First-principles data

Compound & Space group & System & Theory & Remark & Result \\
\hline
PdAu2F5 & C2/m & -1% uniaxial strain along [100] & r2SCAN+D3(BJ) & - & unit-cell edge length a 6.526 Å; unit-cell parameter c 4.207 Å; volumetric mass density 8.130 g cm⁻³; ⟨d$_{NN}$⟩ 2.036 Å; mean transverse normal strain 0.413 % \\
GaZnAu$_4$Ce & I-4m2 & - & PET-OMat-S (machine-learned potential) & - & atomic volume 19.8 Å^3/atom \\
Rh$_2$TaB$_4$ & Immm & - & HSE & - & atomic volume 9.4 Å^3/atom \\
BeAg2VSe4 & I-4 & - & HSE & doubtful & calculated energy band gap 0.69 eV \\
V$_2$PdTe$_6$ & C2/m & - & DFT-LDA & - & density of states within about 0.2 eV of the Fermi energy 0.718 states/eV per atom \\
Ti$_3$Si$_5$Ge & C2 & -2.25% [100] uniaxial strain & DFT-LDA & - & density of states within about 0.2 eV of the Fermi energy 0.422 states/eV per atom \\
tetragonal SrHfO3 & I4/mcm & - & GGA-PBEsol & - & lowest zone-centre optic mode frequency (negative when imaginary) -72.61 cm⁻¹; mean clamped-ion dielectric constant 4.444; mean long-wavelength refractive index 2.108; birefringence (n$_e$ − n$_o$) 0.033 \\
TaCoCu2Al4 & P4/mmm & - & GGA-PBEsol & - & formation energy from the elements -0.18 eV/atom \\